Calculated properties

RPBE//rev-vdW-DF2 run on the reaction CHNHC* → CHNC* + H* on Ir(111) finished: Ea from the adsorbed reactant = 1.53 eV
GGA-PBEsol run on interstitial H in a stack of monoclinic HfO2(010) sandwiched between Mo(110) electrodes, separation of 1.2 Å from the electrode's top atomic plane facing interface 1, areal concentration 9.4×10¹³ cm⁻² (remark: one site in one model) finished: electrons donated by the defect to the electrode (Bader) = -0.35, Bader charge on H = -0.49 e
HSE06 ΔSCF on r2SCAN+rVV10 geometries run on pristine anatase TiO2(101), O atom (in ClMoO2; bonded to Mo, and to Ti of the surface) of the adsorbed product of the step MoO2Cl2 → MoO2Cl* + Cl*, coverage = 0.86/nm2 (remark: not checked against measurements; the product may have lower forms) finished: O 1s core-electron binding energy shift (ΔCEBE) relative to O bound to Mo in an isolated MoO2Cl2 molecule = -1.85 eV
r2SCAN+rVV10 run on Hf(OEt)4 adsorbed on hydroxylated α-Al2O3(0001), with 15.3 bridging OH per nm², coverage 0.73 per nm², intact finished: surface deformation energy = 0.53 eV, distortion energy of the adsorbate, E_dist,ads = 0.77 eV, ΔE_int of the deformed adsorbate and slab = -3.31 eV, Ec^nl contribution to E_ads = -0.81 eV
r2SCAN+rVV10 run on clean SrO-terminated (001) surface of tetragonal SrTiO3, etch step HCl(g) → Cl (on 2 Sr) + H (on 1 O) (HCl splitting its H-Cl bond, starting over Sr and O), 1.21 nm^2 surface supercell (remark: not checked against measurements; no saddle was found) finished: activation barrier relative to the initial state = 0.00 eV
harmonic transition-state theory on r2SCAN+rVV10//rev-vdW-DF2 run on loss of one N atom from adsorbed CH3N to the surface, forming CH3* and N*, on Si-terminated MoSi2(112) in the tetragonal phase (remark: the same calculation in rev-vdW-DF2 missed its lab check on barriers; the surface itself rearranges) finished: log10 of the reverse reaction rate per site in s⁻¹ at unit coverages and 300 °C = -12.5
r2SCAN+rVV10 run on H2 adsorbed on amorphous SiO2 with 4.1 OH per nm², coverage 0.69 per nm², intact (remark: one small patch, and a learned potential made the glass; the surface is metastable, as it has a lower form) finished: d_min(H_ads···H_surf), nonbonded = 2.07 Å, largest change in H-H bond length on adsorption = 0.006 Å
r²SCAN run on amorphous indium gallium zinc oxide with an atomic ratio of In:Ga:Zn = 4:2:3, O atom (bonded to 2 In, 1 Ga and 1 Zn; to 1 In, 1 Ga and 1 Zn without the defect; 2.44 Å from the defect) at interstitial H (charge -1; as H on metal; nearest metals In at 1.9 Å, Ga at 2.0 Å, Ga at 2.1 Å, Ga at 2.8 Å and Zn at 3.4 Å) (remark: such values missed their lab check; a learned potential made the glass; usually not the lowest form at this charge) finished: electric quadrupole coupling constant C_Q of the O-17 nucleus = 2.33 MHz, EFG asymmetry parameter η = 0.66
HSE06-D3//r2SCAN+rVV10 run on hexafluoroacetylacetone (enol) adsorbed on Si(111), with one H on each top Si atom, coverage 0.87 per nm², intact (remark: not checked against measurements; at best metastable, as a reacted form is lower in r2SCAN+rVV10) finished: adsorption energy (negative if bound) = -0.39 eV
ωB97M-V//ωB97X-D3(BJ) run on Si(NSi2H6)⁻(g) → Si⁻(g) + NSi2H6(g) (remark: not checked against measurements) finished: E_diss at 0 K = 4.04 eV
scalar-relativistic Hartree-Fock run on isolated neutral Cu–Tc atom pair, energies in the center-of-mass system, collision at zero impact parameter, lowest state found (remark: not checked against measurements) finished: minimum internuclear distance at a collision energy of 1 eV = 2.166 Å, minimum internuclear distance at a collision energy of 3 eV = 1.930 Å, minimum internuclear distance at a collision energy of 10 eV = 1.619 Å, minimum internuclear distance at a collision energy of 30 eV = 1.338 Å, minimum internuclear distance at a collision energy of 100 eV = 1.045 Å, minimum internuclear distance at a collision energy of 300 eV = 0.815 Å
HSE run on greenockite (cadmium sulfide), zirconium substitutional on cadmium (Zr(Cd)) (remark: less sure for a partly filled d or f shell) finished: (2+/+) CTL above the VBM = 1.87 eV, (2+/+) CTL below the CBM = 0.35 eV
DLPNO-CCSD(T)/CBS//B3LYP-D4 plus ωB97M-V/SMD solvation with no outer waters and a literature proton hydration energy run on aqueous-phase reaction C2H5NO2 = C2H4NO2⁻ + H⁺, ligand, in any protonation state: glycinate (remark: the same calculation in ωB97M-V/SMD missed its lab check; the method's mean absolute error on like measurements is 3.2 log units) finished: −log Ka at 25 °C = 11.5
r2SCAN+SOC run on titanium copper antimonide Ti5CuSb3 in P6_3/mcm, geometry optimized at the r²SCAN level finished: specific Sharvin conductance, (0001) plane = 0.436 ×10¹⁵ S/m², specific Sharvin conductance, (10-10) plane = 0.249 ×10¹⁵ S/m², specific Sharvin conductance, (11-20) plane = 0.252 ×10¹⁵ S/m², specific Sharvin conductance, (10-11) plane = 0.388 ×10¹⁵ S/m²
optB88-vdW on rev-vdW-DF2 geometries run on clean tungsten (110) surface, ordered monolayer of the carboxylic acid C12H24O3 (R-COOH → RCOO* + ½ H2, R = 11-hydroxyundecyl), packing density 4.04 molecules/nm², 2 per supercell (remark: not checked against measurements) finished: average reaction energy per adsorbate (uncoated surface and gas as reference, negative = favourable) = -3.52 eV
r²SCAN run on indium phosphide (InP), hydrogen–hydrogen complex (H(i)–H(i)), in the q = 0 charge state (remark: such values missed their lab check, which had only other elements; one k-point can split like atoms by about 0.3 eV) finished: initial-state contribution to the In 3d XPS binding-energy shift from the pristine crystal, averaged over 4 atoms 2.6 Å from the defect centre = 0.06 eV, initial-state contribution to the P 2p XPS binding-energy shift from the pristine crystal, averaged over 2 atoms 2.9 Å from the defect centre = 0.00 eV, initial-state contribution to the P 2p XPS binding-energy shift from the pristine crystal, averaged over 4 atoms 3.0 Å from the defect centre = -0.04 eV, initial-state contribution to the In 3d XPS binding-energy shift from the pristine crystal, averaged over 4 atoms 4.9 Å from the defect centre = 0.00 eV
rev-vdW-DF2//r2SCAN+rVV10 run on hydroxylated monoclinic HfO2(-111), with 2.3 terminal OH, 2.3 bridging OH and 2.3 H2O per nm², reaction O-H* + SiMe3(NMe2) → O-SiMe3* + HNMe2 (first ligand exchange), slab area 1.31 nm² per cell (remark: not checked against measurements; includes a rearrangement after desorption; the by-product is still bonded) finished: volatile by-product desorption energy = -0.32 eV
optB88-vdW//rev-vdW-DF2 run on the reaction Al(CH3CH(CH2)CH3)I2* → AlI2* + CH3CH(CH2)CH3* on Al-terminated Al3Ti(110) (remark: the same calculation in rev-vdW-DF2 missed its lab check) finished: transition-state energy referenced to the vapour-phase reactant = -1.71 eV
ωB97M-V with measured sublimation enthalpies and rev-vdW-DF2's formation energy of the solid run on reaction Co(CH2CHCH2)(CO)3(g) + Si2H6(g) → CoSi2(s) + 1/2 C2H4(g) + C2H2(g) + 3 CO(g) + 7/2 H2(g) (remark: this method missed its lab check) finished: enthalpy change of the reaction at 298 K = 0.23 eV
r2SCAN-D4//ωB97X-D3(BJ) run on gaseous SnH(NMe2)2, name: bis(dimethylamido)hydridotin (remark: not checked against measurements) finished: ionisation energy (vertical) = 6.64 eV, adiabatic IE = 6.47 eV, vertical electron affinity (VEA) = 1.13 eV, EA_adiab = 1.89 eV, vertical electron detachment energy of the anion = 2.14 eV
LAK on r2SCAN geometries run on InGaZnO4 (amorphous, quench rate = 3 K/ps), O atom (bonded to 1 Ga and 2 Zn; to 1 In, 1 Ga and 2 Zn without the defect; 3.22 Å from the defect) at interstitial H (charge -1; as a hydroxyl; nearest metals Ga at 2.3 Å, Zn at 2.5 Å, Zn at 2.6 Å, In at 3.0 Å and Zn at 3.1 Å) (remark: such values missed their lab check; a learned potential made the glass; it may ionize in a larger cell; metals trap two of the electrons, and in HSE06 such forms are almost never as stable as charge +1) finished: electric quadrupole coupling constant C_Q of the O-17 nucleus = 3.95 MHz
transition-state theory on r2SCAN+rVV10 run on HfSiO4 with an amorphous structure, reaction Hf-O + NH3 → Hf-NH2 + H-O of one molecule with one Hf-O bond, local geometry of one site selected for a low transition state: Hf–O 1.93 Å, Hf–O–Hf 144°, 6 O nearest neighbours at the attacked Hf, 2 Hf at the leaving O (remark: not checked against measurements; a learned potential made the glass; other bonds change too; the search is unsure in glasses with a metal; the attacked bond doesn't fully break; no tunnelling or back reaction) finished: log10 of the reaction rate per bond in s⁻¹ at 400 °C, in equilibrium with the gas at 1 bar = 6.7, log10 of the reaction rate per bond in s⁻¹ at 900 °C, in equilibrium with the gas at 1 bar = 5.9
transition-state theory on HSE06-D3(BJ)//r2SCAN+rVV10 run on (0001) surface of β-Si3N4 covered by 6.0 NH2 and 6.0 NH per nm², reaction N-Hf(NH2)2(NMe2)* + NH3 → N-Hf(NH2)3* + HNMe2 (co-reactant's ligand exchange; following N-H* + Hf(NMe2)4 → N-Hf(NMe2)3* + HNMe2 and then N-Hf(NMe2)3* + NH3 → N-Hf(NH2)(NMe2)2* + HNMe2 and then N-Hf(NH2)(NMe2)2* + NH3 → N-Hf(NH2)2(NMe2)* + HNMe2; the grafted Hf is bonded to one N, one NH and one NH2 of the surface), periodic surface cell, 1.50 nm² (remark: r2SCAN+rVV10 missed its lab check on barriers; the products lie above the transition state) finished: base-10 logarithm of the rate constant (s⁻¹) at 300 °C, with the adsorbed state as the initial state = 6.5, base-10 logarithm of the rate constant (s⁻¹) at 400 °C, with the adsorbed state as the initial state = 7.4
optB88-vdW//rev-vdW-DF2 run on CH3CH(CH3)NC(CH3)NC(CH2)CH2(a) → CH3CH(CH2)NC(CH3)NC(CH2)CH2(a) + H(a) on the Cu(111) facet (remark: the same calculation in rev-vdW-DF2 missed its lab check) finished: Ea from the adsorbed reactant = 1.49 eV
ωB97M-V with measured sublimation enthalpies run on overall ALD reaction MoBr4(g) + 2 Al(CH3)3(g) → Mo(s) + 2 Al(CH3)Br2(g) + 2 C2H6(g) (remark: this method missed its lab check) finished: enthalpy change of the reaction at 298 K = -5.68 eV
PBEsol on r2SCAN geometries run on InN in P63mc, Zn on In's site at the I1 stacking fault on (0001), charge -1 (remark: not checked against measurements) finished: dopant segregation energy at the site closest to the fault plane, taken from the side of the polar fault with the lower dopant energy, negative values meaning segregation is favored = 0.085 eV, minimum segregation energy over sites near the planar fault, for the side of the polar fault on which the defect has the lower energy, negative if bound to the fault = 0.004 eV
ωB97M-V/SMD//B3LYP-D4 with 12 explicit outer waters run on deprotonation of CH3N4⁺ to CH2N4 and H⁺ in aqueous solution, ligand, in any protonation state: tetrazolate (remark: the method's mean absolute error on like measurements is 1.1 log units) finished: −log Ka at 25 °C = -1.7, standard molar Gibbs energy of reaction at 25 °C = -9.9 kJ mol⁻¹
GGA-PBEsol run on ferroelectric Pca21-phase ZrO2 with uncompensated V_O (3.12% of O sites), monodomain (111) film under -2% biaxial epitaxial strain, Zr32O62 cell, long axis along 1, polarization (relative to fluorite) along 3 (remark: not checked against measurements) finished: d33,f (clamped film, out-of-plane) = -3.26 pm/V
r2SCAN-D4//ωB97X-D3(BJ) run on gas-phase dissociation W(NtBu) → W + NtBu (remark: not checked against measurements; a ground state's spin is unsure) finished: ΔE_diss(0 K) = 4.88 eV
HSE06 on r2SCAN geometries run on amorphous In-Zn oxide (In:Zn = 1:1), O atom (bonded to 3 In and 1 Zn; 3.63 Å from the defect) at interstitial H (charge +1; as a hydroxyl; nearest metals Zn at 2.3 Å, Zn at 2.5 Å, In at 2.7 Å, Zn at 2.7 Å and In at 2.9 Å) (remark: such values missed their lab check; a learned potential made the glass; includes a lasting rearrangement of the glass) finished: electric quadrupole coupling constant C_Q of the O-17 nucleus = 2.67 MHz
ωB97M-V/SMD//B3LYP-D4 run on second transition state in the aqueous cleavage of the Si-Si bond of Si(SiH3)(SnH3)(OH)-SiH3 (a cluster model of SiGeSn) by OH⁻, 3 further explicit waters, etchant at 1 mol/L, associative path; at this point: Si-Si breaks finished: Si–Si(leaving group) Wiberg bond index = 0.34, IAO charge on the central Si atom = 0.93 e, IAO atomic charge on the departing Si atom = -0.15 e
r2SCAN-D4//ωB97X-D3(BJ) run on the gas-phase dissociative electron attachment e⁻ + TaO(OH) → TaO + OH⁻ (remark: not checked against measurements) finished: reaction threshold energy from thermochemistry at 0 K = 3.53 eV